{"formula": "wurtzite GaN", "sg": "P63mc", "case": "Fe on Ga's site next to interstitial N, charge +1, spin 5/2, about C1 symmetry, nucleus: Ga with 4 N at 1.89 to 1.91 Å, 3.63 Å from the atom with the most spin", "xc": "PBEsol on HSE06 geometries", "remark": "a state with opposed spins is lower; not HSE06's ground state", "⁶⁹Ga nuclear quadrupole coupling eQV_zz/h [MHz]": 41.2, "Voronoi atomic spin population ρ [electrons]": -0.001}